According to a dielectric-dependent hybrid+SOC, the β-In0.25Al0.75GaO3/β-Al1.5In0.25Ga0.25O3 heterojunction on β-Al1.25Ga0.75O3(010) has a conduction-band edge of the second layer above that of the first layer of 0.505 eV, a calculated E_g(first layer) of 5.68 eV and a calculated E_g(second layer) of 6.44 eV.
According to r2SCAN+rVV10, NaCl(100) on top of Ag2BaS2(0001) has an ideal work of separation of 0.470 J m⁻², a shortest interfacial contact distance of 2.73 Å and an interface dipole potential step ΔV of -0.545 eV.
According to r2SCAN, Ti4SiN3 in P6_3/mmc has a net magnetization of 0.00 μB/atom.
According to r2SCAN+rVV10, K2O(110) on top of CsBr(110), coincidence cell 2 has an ideal work of separation of 0.325 J m⁻², a shortest interfacial contact distance of 2.93 Å and an interface dipole potential step ΔV of -0.458 eV.